At the transition-state theory on ωB97M-V//r2SCAN+rVV10 level, trimethylgallium adsorbed on a full inhibitor layer of aniline (bound by aniline + OH* → C6H6N* + H2O; 4.5 per nm²), less one molecule per cell, on a-Al2O3 with an OH site density of 7.2 sites/nm² (lateral cell area: 1.11 nm²) (remark: not checked against measurements; one patch of a glass that a learned potential made; the slab has a lower form; with estimated vibrations) shows a Arrhenius activation energy of molecular desorption (250 °C) of 0.91 eV, a log10 of the rate constant of molecular desorption in s⁻¹ (150 °C) of 5.2, a log10 of the rate constant of molecular desorption in s⁻¹ (250 °C) of 7.3 and a log10 of the rate constant of molecular desorption in s⁻¹ (350 °C) of 8.7.
At the transition-state theory on optB88-vdW//r2SCAN+rVV10 level, RuO4 adsorbed on a full inhibitor layer of pyrrole (bound by pyrrole → C4H4N* + ½ H2; 4.0 per nm²) on clean Cu(111) (lateral cell area: 1.48 nm²) (remark: not checked against measurements; with estimated vibrations) shows a Arrhenius activation energy of molecular desorption (250 °C) of 2.50 eV, a log10 of the rate constant of molecular desorption in s⁻¹ (150 °C) of -12.8, a log10 of the rate constant of molecular desorption in s⁻¹ (250 °C) of -7.1 and a log10 of the rate constant of molecular desorption in s⁻¹ (350 °C) of -3.2.
According to transition-state theory on rev-vdW-DF2//r2SCAN+rVV10, MoF6 adsorbed on a full inhibitor layer of acetylacetone (enol) (bound by Hacac → C5H7O2* + ½ H2; 2.7 per nm²) on clean W(110) (lateral cell area: 1.48 nm²) (remark: not checked against measurements; each molecule is taken to wait as the bound ion; it binds more strongly between the inhibitors; the adsorbed precursor is ionized, so this holds only at about one per cell; with estimated vibrations) has a Arrhenius activation energy of molecular desorption (400 °C) of 0.98 eV, a log10 of the rate constant of molecular desorption in s⁻¹ (250 °C) of 5.8, a log10 of the rate constant of molecular desorption in s⁻¹ (400 °C) of 8.0 and a log10 of the rate constant of molecular desorption in s⁻¹ (550 °C) of 9.3.
At the transition-state theory on ωB97M-V//r2SCAN+rVV10 level, tricarbonyl(trimethylenemethane)ruthenium adsorbed on a full inhibitor layer of butylphosphonic acid (bound by BuPO3H2 + OH* → PC4H10O3* + H2O; 3.4 per nm²), less one molecule per cell, on a-SiO2 with an OH site density of 4.1 sites/nm² (lateral cell area: 1.45 nm²) (remark: not checked against measurements; one patch of a glass that a learned potential made; the slab has a lower form; with estimated vibrations) shows a Arrhenius activation energy of molecular desorption (250 °C) of 0.70 eV, a log10 of the rate constant of molecular desorption in s⁻¹ (150 °C) of 9.2, a log10 of the rate constant of molecular desorption in s⁻¹ (250 °C) of 10.8 and a log10 of the rate constant of molecular desorption in s⁻¹ (350 °C) of 11.9.
At the transition-state theory on r2SCAN+rVV10 level, bis(ethylbenzene)molybdenum adsorbed on a full inhibitor layer of acetylacetone (enol) (bound by Hacac → C5H7O2* + ½ H2; 3.4 per nm²) on bare TiN(100) surface (lateral cell area: 1.78 nm²) (remark: not checked against measurements; with estimated vibrations) shows a Arrhenius activation energy of molecular desorption (250 °C) of 0.56 eV, a log10 of the prefactor of molecular desorption in s⁻¹ (250 °C) of 18.4, a log10 of the rate constant of molecular desorption in s⁻¹ (150 °C) of 11.7 and a log10 of the rate constant of molecular desorption in s⁻¹ (250 °C) of 13.0.
According to transition-state theory on rev-vdW-DF2//r2SCAN+rVV10, butanoic acid adsorbed on a-Si3N4 with 4.3 NH2/nm² and 4.3 NH/nm² (lateral cell area: 1.16 nm²) (remark: not checked against measurements; one patch of a glass that a learned potential made; the slab has a lower form) has a Arrhenius activation energy of molecular desorption (250 °C) of 0.96 eV, a log10 of the rate constant of molecular desorption in s⁻¹ (150 °C) of 6.8, a log10 of the rate constant of molecular desorption in s⁻¹ (250 °C) of 9.0, a log10 of the rate constant of molecular desorption in s⁻¹ (350 °C) of 10.4 and a log10 of the rate constant of molecular desorption in s⁻¹ (450 °C) of 11.5.
At the transition-state theory on r2SCAN+rVV10 level, RuO4 adsorbed on a full inhibitor layer of HCOOH (bound by HCOOH → CHO2* + ½ H2; 7.6 per nm²) on clean Ru(0001) (lateral cell area: 1.57 nm²) (remark: not checked against measurements; with estimated vibrations) shows a Arrhenius activation energy of molecular desorption (250 °C) of 1.53 eV, a log10 of the prefactor of molecular desorption in s⁻¹ (250 °C) of 17.2, a log10 of the rate constant of molecular desorption in s⁻¹ (150 °C) of -1.0, a log10 of the rate constant of molecular desorption in s⁻¹ (250 °C) of 2.5 and a log10 of the rate constant of molecular desorption in s⁻¹ (350 °C) of 4.8.
According to transition-state theory on optB88-vdW//r2SCAN+rVV10, MoO2Cl2 adsorbed on a full inhibitor layer of N,N-dimethylaniline (bound by PhNMe2 → C8H10N* + ½ H2; 2.0 per nm²) on clean Mo(110) (lateral cell area: 1.54 nm²) (remark: not checked against measurements; with estimated vibrations) has a Arrhenius activation energy of molecular desorption (400 °C) of 2.63 eV, a log10 of the rate constant of molecular desorption in s⁻¹ (250 °C) of -7.2, a log10 of the rate constant of molecular desorption in s⁻¹ (400 °C) of -1.5 and a log10 of the rate constant of molecular desorption in s⁻¹ (550 °C) of 2.0.